1. cubic zinc sulfide (ZnS) in F-43m, copper–vacancy pair moving on the zinc sublattice, zinc-blende, 2- charge state, unpaired electrons: 1: r2SCAN 3D migration barrier 1.29 eV, peak energy of the highest guest-atom jump 1.02 eV
2. Si2N2O in Cmc21, Ge migration by the interstitial mechanism, orthorhombic, charge 0: HSE06 energy barrier for migration along [0 0 1] 0.81 eV